Within r²SCAN+rVV10, 1L-MoSe2/1L-PbI2 is found to have an interface binding energy of 11.8 meV Å⁻², an interface spacing of 3.66 Å and an interface dipole barrier of 0.0603 eV.
Within r²SCAN+rVV10, PtTeS on BiClTe is found to have an interface binding energy of 13.5 meV Å⁻², an interface spacing of 3.42 Å and an interface dipole barrier of 0.271 eV.
Within r²SCAN+rVV10, 1L-MoSSe/1L-W0.5Mo0.5S2 is found to have an interface binding energy of 17.8 meV Å⁻², an interface spacing of 3.49 Å and an interface dipole barrier of -0.0411 eV.
MoSe2 on phosphorene was studied in r²SCAN+rVV10, where its interface binding energy equals 18.6 meV Å⁻², its interface spacing equals 3.48 Å and its interface dipole barrier equals -0.0362 eV.
Within r²SCAN+rVV10, ZrS3 on TeO2 is found to have an interface binding energy of 15.4 meV Å⁻², an interface spacing of 3.09 Å and an interface dipole barrier of -0.0130 eV.
Within r²SCAN+rVV10, LaOI on MgAl2S4 is found to have an interface binding energy of 10.7 meV Å⁻², an interface spacing of 3.72 Å and an interface dipole barrier of 0.00811 eV.
WSi2N4 on HfSSe was studied in r²SCAN+rVV10, where its interface binding energy equals 16.9 meV Å⁻², its interface spacing equals 3.39 Å and its interface dipole barrier equals -0.115 eV.
1L-GaSe/1L-InSe was studied in r²SCAN+rVV10, where its interface binding energy equals 11.7 meV Å⁻², its interface spacing equals 3.52 Å and its interface dipole barrier equals -0.0165 eV.
Within r²SCAN+rVV10, SnS2 on Mo0.75W0.25Se2 is found to have an interface binding energy of 14.8 meV Å⁻², an interface spacing of 3.45 Å and an interface dipole barrier of 0.0172 eV.
Within r²SCAN+rVV10, 1L-In2Se3-tet/1L-ZrS3 is found to have an interface binding energy of 13.8 meV Å⁻², an interface spacing of 3.44 Å and an interface dipole barrier of 0.00427 eV.
AlOCl on GaSe was studied in r²SCAN+rVV10, where its interface binding energy equals 10.8 meV Å⁻², its interface spacing equals 3.51 Å and its interface dipole barrier equals -0.0784 eV.
1L-SnS/1L-MoSe2 was studied in r²SCAN+rVV10, where its interface binding energy equals 19.6 meV Å⁻², its interface spacing equals 3.37 Å and its interface dipole barrier equals -0.0765 eV.